DFT results

Compound	Space group	Case	Theory	Remark	A_iso(⁶⁹Ga) [MHz]	Axial hyperfine coupling constant b of ⁶⁹Ga (with A∥ = a + 2b) [MHz]
zinc-blende GaAs	F-43m	Si–vacancy complex (Si_As–V_As), charge -1, spin 1/2, about C1 symmetry, nucleus: Ga with 4 As at 2.45 to 2.46 Å, 4.13 Å from the atom with the most spin	PBEsol on HSE06 geometries	this charge is never the stable one; the isotropic part lacks core polarization	159	5.21
wurtzite GaN	P63mc	As on N's site next to Li on Ga's site, charge +1, spin 1/2, about C1 symmetry, nucleus: Ga with 3 N at 1.91 to 1.94 Å and 1 As at 2.46 Å, 2.46 Å from the atom with the most spin	PBEsol on HSE06 geometries	a lower, rearranged state exists; the isotropic part lacks core polarization	50.0	14.5
zinc-blende GaP	F-43m	Ga on P's site, charge -1, spin 1/2, about Cs symmetry, nucleus: Ga with 1 Ga at 2.36 Å and 3 P at 2.36 to 2.40 Å, 2.36 Å from the atom with the most spin, mean of 2 alike	r²SCAN on HSE06 geometries	the isotropic part lacks core polarization; in a test radical the isotropic part was over 25% off the all-electron value	73.5	10.7
alpha-Al2O3	R-3c	Ga–Ga complex (Ga_Al–Ga_Al), charge +1, spin 1/2, about C1 symmetry, nucleus: Ga with 5 O at 1.84 to 2.04 Å, part of the defect, 2.39 Å from the atom with the most spin	r²SCAN on HSE06 geometries	the isotropic part lacks core polarization; in a test radical the isotropic part was over 25% off the all-electron value	-53.3	1.43